At the r2SCAN+D3(BJ) level, CuSb2GaTe5 (P3m1, No. 156) shows a density of states within about 0.2 eV of the Fermi level of 0.241 states/eV per atom. According to DFT-LDA, ordered WSi1.5Ge0.5 (Amm2, No. 38) (remark: doubtful) has a density of states within about 0.2 eV of the Fermi level of 0.144 states/eV per atom.